Simulation summary

With DFT-PBEsol, we obtain for the band of the Si-O stretch of OH bonded to Si (one mode per cell) at the reacting site after the step O-SiMe3* + InMe3 → O-InMe2* + SiMe4 (earlier: SiMe3(NMe2) binds at O-H and loses NMe2 as HNMe2) on α-cristobalite SiO2(101) with 4.9 single silanols per nm² (1.6 nm² cell) (remark: such values missed their lab check in r2SCAN+rVV10; another conformer than in r2SCAN+rVV10; the product may have lower forms) a harmonic wavenumber of 905 cm-1.
Calculations on the band of the rock of CH3 bonded to Al (the higher in wavenumber of 2 such; 2 modes per cell) at the reacting site after the step O-SiMe3* + AlMe3 → O-AlMe2* + SiMe4 (earlier: SiMe3(NMe2) binds at O-H and loses NMe2 as HNMe2) on α-Al2O3(0001) (hydroxylated, bridging OH: 15.3 nm⁻²) (1.4 nm² surface cell) with DFT-PBEsol (remark: such values missed their lab check in r2SCAN+rVV10; the product may have lower forms) yield a harmonic wavenumber (intensity-weighted mean) of 714 cm-1.